Calculated properties

An As-on-Ga antisite in Ga$_{7}$AlAs$_{8}$ (F$\bar{4}$3m, No. 216) (at (0, 0, 0), Wyckoff 4a) was studied in r2SCAN with HSE06 band edges (remark: further charges may be stable), where its zero-phonon line for hole capture in charge state 0 equals 0.80 eV, its Franck–Condon relaxation energy on hole trapping by the 0 charge state equals 0.14 eV, its mean phonon energy E$_{ph}$ for capture of a hole by the 0 charge state equals 22 meV, its HR factor S, lower limit (h⁺ capture, charge state 0) equals 6.2, its classical activation barrier to radiationless hole capture at a centre of charge 0 equals 0.79 eV and its luminescence peak if a centre of charge 0 captures a hole radiatively equals 0.66 eV. the Y$_{5}$Pd$_{2}$In$_{4}$ (100) surface (Pbam, No. 55) (Y-terminated, with In beneath) was studied in DFT (r2SCAN), where its perpendicular relaxation of the outermost yttrium atoms away from the slab's central plane equals -0.46 Å. Within hybrid DFT (HSE06), a H interstitial in Mg$_{2}$SiO$_{4}$ (magnesium orthosilicate) (P$\bar{3}$m1, No. 164) is found to have an E(+/−) - E$_{VBM}$ of 4.79 eV and an E$_{CBM}$ - E(+/−) of 1.88 eV. Within r2SCAN with HSE06 band edges, Ti replacing Ta in TaVO$_{5}$ (P2$_{1}$/c, No. 14) (4e site, x = 0.44, y = 0.75, z = 0.8, in the growth limit that most favours the defect) is found to have a defect formation enthalpy with the Fermi energy at midgap of 1.00 eV. the Sc$_{2}$PtZn (111) surface (Fm$\bar{3}$m, No. 225) (Zn-terminated, with Sc beneath and, on the other side, Sc-terminated, with Pt beneath) was studied in DFT (r2SCAN), where its mean specific surface energy equals 1.48 J m-2 and its directionally averaged mean tensile surface stress f equals 2.2 N/m. Within DFT (r2SCAN), a (110)-oriented surface of Sr$_{2}$Ta$_{2}$O$_{7}$ (strontium pyrotantalate) (Cmcm, No. 63) (SrO-terminated, with O beneath, from the bulk band edges) is found to have a conduction band minimum below the vacuum level of 2.01 eV. Within DFT (r2SCAN), the (0 0 1) facet of tetragonal TmFe2Si2 (I4/mmm) (top layer Tm, then Si and, on the other side, top layer Si, then 2 Fe) is found to have a mean specific surface energy of 2.06 J m-2 and a directionally averaged mean tensile surface stress f of 0.6 N/m. Within DFT (r2SCAN), a random alloy of LaIn0.125Sc0.875O3 (Pnma) is found to have a mixing energy per atom (ΔE$_{mix}$) of 0.5 meV/atom, a mixing enthalpy interaction parameter of 0.024 eV per shared site, a crystal density of 5.96 g/cm³ and a relative volume deviation from Vegard's law of 0.0 %. Within DFT (r2SCAN), the complex formed by La replacing Zr and La replacing Zr in monoclinic zirconia is found to have a lowest obtained energy ΔE$_{min}$ at 4.56 Å defect spacing and charge -2, measured from the closest-pair configuration of 0.04 eV. A random alloy of Cd0.938Ti0.062S (P63mc) was studied in r2SCAN+rVV10, where its enthalpy of formation equals -0.80 eV per atom. Within DFT (r2SCAN), Sc$_{2}$SeS (R3m, No. 160) is found to have an enthalpy of formation of -1.98 eV per atom. Within hybrid DFT (HSE06), the (112) surface of Hf3ZrO8 (I-42m) (ending in 2 O over 2 O and Hf3Zr, from the bulk band edges) is found to have a conduction band minimum below the vacuum level of 2.07 eV. Within PBE0, the complex formed by Sb replacing Sn and Ga replacing Sn in rutile tin dioxide (P4$_{2}$/mnm, No. 136) is found to have a binding energy (Ga$_{Sn}^{+}$ + Sb$_{Sn}^{+}$ -> (Ga$_{Sn}$–Sb$_{Sn}$)$^{2+}$, positive if bound) of -0.19 eV, a binding energy (Ga$_{Sn}^{0}$ + Sb$_{Sn}^{+}$ -> (Ga$_{Sn}$–Sb$_{Sn}$)$^{+}$, positive if bound) of 0.15 eV and a binding energy (Ga$_{Sn}^{-}$ + Sb$_{Sn}^{+}$ -> (Ga$_{Sn}$–Sb$_{Sn}$)$^{0}$, positive if bound) of 0.46 eV. Within DFT (r2SCAN), the Zr$_{2}$Pt$_{2}$GaBi (001) surface (I$\bar{4}$2d, No. 122) (terminated by half a layer of Pt, with Zr$_{2}$GaBi beneath, from the bulk band edges) is found to have a conduction band minimum below the vacuum level of 3.53 eV. Within r2SCAN with HSE06 band edges, Cl on O's site in Sr3Ga4O9 (P-1) (site 2i at 0.3 0.64 0.91, in the growth that favours it most) is found to have a formation energy at the VBM for charge state +1 of -1.59 eV and a formation energy at the VBM for charge state -1 of 5.58 eV. Within DFT (r2SCAN), the Sr$_{11}$In$_{3}$Al$_{4}$ (111) surface (Fm$\bar{3}$m, No. 225) (Sr-terminated, with Al beneath) is found to have a workfunction of 2.87 eV.